| Crystal | Case | Method | Remark | Result |
|---|---|---|---|---|
| Si(110), with one H on each top Si atom | reaction aniline → NHPh* + H* (by N-H scission, opening one of the surface's Si-Si bonds), 1.25 nm² cell, gas at 10 Pa | transition-state theory on ωB97M-V//r2SCAN+rVV10 | r2SCAN+rVV10 missed its lab check on sticking probabilities | activation energy for reaction out of the adsorbed state from the Arrhenius equation at 250 °C 1.57 eV; log10 of the rate constant from the adsorbed state in s⁻¹ at 250 °C -3.7; common logarithm of the rate coefficient for the reverse process (per second) at 250 °C -0.3; lg(r<sub>f</sub> / s⁻¹) per site, reverse reaction excluded, T = 250 °C -11.3 |
| surface reaction SiH<sub>3</sub>_ads → SiH<sub>2</sub>_ads + H_ads on CoSi(100), Co/Si termination | - | optB88-vdW//rev-vdW-DF2 | the same calculation in rev-vdW-DF2 missed its lab check | activation energy (E<sub>a</sub>) relative to the adsorbed reactant state 0.25 eV |